1. Ge₃Si in #31, +1.5% strain applied along the [001] axis: LDA cell volume per atom 21.4 Å³ per atom